AlN(0001), with three F for every four top Al atoms, after replacing 4.0 N per nm² by 3 F each, 1.00 nm² cell | r2SCAN+rVV10 (remark: a rebuilt layer, which a real surface needn't reach; the polar slab has an unscreened field) | mean Bader charge (added F bonded to 2 Al) -0.90 e | mean F-Al bond length (added F bonded to 2 Al) 1.852 Å
Al(110) surface carrying 6.7 adsorbed iodine atoms per nm², with no termination before adsorption, 0.90 nm² slab cell | r2SCAN+rVV10 | mean Bader charge (added I bonded to 2 Al) -0.72 e | mean I-Al bond length (added I bonded to 2 Al) 2.731 Å
diamond(111), with one H on each top C atom, after adsorbing 6.8 HF per nm², 0.88 nm² slab cell | r2SCAN+rVV10 (remark: a rebuilt layer, which a real surface needn't reach) | mean Bader charge (added H bonded to 1 F) 0.76 e | mean H-F bond length (added H bonded to 1 F) 0.960 Å
Ge(111), with one Cl on each top Ge atom, after adsorbing 7.2 O per nm², 1.25 nm² cell | r2SCAN+rVV10 (remark: a rebuilt layer, which a real surface needn't reach) | mean Bader charge (added O bonded to 2 Ge, with at least one of those over 0.6 Å above it) -1.29 e | mean O-Ge bond length (added O bonded to 2 Ge, with at least one of those over 0.6 Å above it) 1.766 Å